DFT results

reaction Ni(EtCp)* → Ni(cyclo[C(CHCH3)CHCHCHCH])* + H* on Al-terminated NiAl(100)
functional: rev-vdW-DF2
remark: this method missed its lab check
activation barrier from the adsorbed reactant: 0.77 eV

CH$_3$CH$_2$OH* → CH$_3$CHOH* + H* on acac-precovered Rh(111) (1.9 acac/nm²), 1.57 nm² cell, acac: acetylacetonate
functional: rev-vdW-DF2
remark: this method missed its lab check on clean surfaces' barriers
activation barrier from the adsorbed reactant: 0.83 eV
reverse activation barrier from the separately adsorbed products: 0.61 eV

CH$_3$CH$_2$I* → C$_2$H$_5$* + I* on Ru(0001) precovered with 2.9 tmm nm⁻², 1.02 nm² cell, tmm: trimethylenemethane
functional: RPBE//rev-vdW-DF2
remark: the reactant is unbound in this method, so this means little
activation barrier from the adsorbed reactant: 2.40 eV

elementary step HCOOH* ⟶ CHOH* + O* on an Ir(211) surface precovered with hexafluoroacetylacetonate at 1.6 nm⁻², 1.82 nm² cell, hfac: hexafluoroacetylacetonate
functional: r2SCAN+rVV10//rev-vdW-DF2
remark: the same calculation in rev-vdW-DF2 missed its lab check on clean surfaces' barriers
activation barrier from the adsorbed reactant: 1.01 eV
reverse activation barrier from the separately adsorbed products: 1.11 eV